hybrid DFT (HSE06) gives the point defect Nᵢ[0] in AlPd₅Sc₂ (Pbam) (32-atom cell) a density of states within about 0.4 eV of the Fermi level of 0.299 states/eV per atom.

mBEEF gives Cr₅V₃ (Im3̄m) a density of states within about 0.4 eV of the Fermi level of 0.765 states/eV per atom.

DFT (PBEsol) gives the point defect Va_In[0] in InTi₃N₂ (P6₃/mmc) (48-atom cell) a density of states within about 0.4 eV of the Fermi level of 0.560 states/eV per atom.

HSE12s predicts that the point defect Va_Ti[0] (12-fold site) in Ga₂CuTi₆ (P6̄2m) (27-atom cell) has a density of states within about 0.4 eV of the Fermi level of 0.809 states/eV per atom.

DFT (PBEsol) predicts that Mg5Y6Bi (Immm) has a density of states within about 0.4 eV of the Fermi level of 0.839 states/eV per atom.

HSE12 predicts that a neutral Cu vacancy in Ca3Ni6Cu2Al (C2/m) (36-atom cell) has a density of states within about 0.4 eV of the Fermi level of 0.298 states/eV per atom.

vdW-DF-cx predicts that Ni₂IrGe₂Si (P4mm) has a density of states within about 0.4 eV of the Fermi level of 0.561 states/eV per atom.

DFT (LDA) gives the point defect Ge_Bi in rhombohedral Bi (R3̄m) (1 in 32) (remark: doubtful) a density of states within about 0.4 eV of the Fermi level of 0.292 states/eV per atom.

HISS predicts that a neutral Zn vacancy in La2Rh3ZnSi4 (P-4m2) (40-atom cell) has a density of states within about 0.4 eV of the Fermi level of 0.481 states/eV per atom.

DFT (PBEsol) gives the point defect Rh_Mn[0] in Rh₃Mn₂Mg (P4/mmm) (24-atom cell) a density of states within about 0.4 eV of the Fermi level of 0.908 states/eV per atom, a spin polarisation near the Fermi level of 44.88 % and a largest spin moment on one atom of 3.331 μB.

r²SCAN+SOC gives TaHf₂VC₄ (R3̄m) a density of states within about 0.4 eV of the Fermi level of 0.322 states/eV per atom.

DFT (r2SCAN) gives the point defect As_V in Pt₃V (Pm3̄m) (25% As) a density of states within about 0.4 eV of the Fermi level of 0.872 states/eV per atom, a spin polarisation near the Fermi level of 42.72 %, a net spin moment of the cell of 5.015 μB and a largest spin moment on one atom of 1.716 μB.

hybrid DFT (HSE06) gives Cl substituting for O (site 2 of 3) in WPO5 (C2/c) (1 in 20) (remark: doubtful: the cells may differ in a second way, such as a distortion that only some of them made, so their differences needn't come from the stated change) a density of states within about 0.4 eV of the Fermi level of 0.238 states/eV per atom.

DFT (r2SCAN) gives the point defect Va_Sr[0] in WCoSrBaO₆ (F4̄3m) (40-atom cell) (remark: not the ground state; doubtful: the run may have ended in a false, metastable or unconverged electronic or spin state) a density of states within about 0.4 eV of the Fermi level of 0.235 states/eV per atom and a spin polarisation near the Fermi level of -91.05 %.

DFT (PBEsol) gives Au substituting for Ru in RuIrCo (I4mm) (1 in 9) a density of states within about 0.4 eV of the Fermi level of 1.237 states/eV per atom, a spin polarisation near the Fermi level of -2.86 %, a net spin moment of the cell of 9.706 μB and a largest spin moment on one atom of 1.104 μB.

DFT (r2SCAN) gives the point defect Va_C[0] in ZnTi₃C₂ MAX phase (48-atom cell) a density of states within about 0.4 eV of the Fermi level of 0.472 states/eV per atom.